compound & case & method & Ni off-centering distance d_off [angstrom] \\
\hline
MgO & Ni on the Mg site (Ni_{Mg}), q = +2 & r2SCAN meta-GGA & 0.00 \\
beta-Ga₂O₃ & Ni on the Ga site (Ni_{Ga}), octahedral Ga site, charge -1, 2 unpaired electrons & r2SCAN meta-GGA & 0.04 \\
3C-SiC & Ni on the Si site (Ni_{Si}), q = -1, spin state 2S = 3 & r2SCAN meta-GGA & 0.00 \\